Q: What does r2SCAN+rVV10 give for B2H6 adsorbed on the clean Rh(111) surface (coverage 1.01 per nm², reacted: split into B2H5 (on Rh) and H (on Rh), 2 B-H bonds opened)?
A: The shortest bond from adsorbate B to surface Rh is 2.14 Å and the shortest bond from adsorbate H to surface Rh is 1.67 Å.